{"formula": "gaseous MnCp(CO)(NH3)⁻", "case": "quartet, in loosely held pieces, anion of: ammine(carbonyl)(cyclopentadienyl)manganese", "xc": "ωB97X-D3(BJ)", "distance between the closest pair of manganese and carbon atoms [Å]": 1.777, "d(Mn–N) [Å]": 4.009}